{"compound": "zincblende AlSb", "method": "AFQMC", "E_coh [eV atom⁻¹]": 3.480, "experiment": "cohesive energy 3.6 eV per atom (enthalpy of atomisation)"}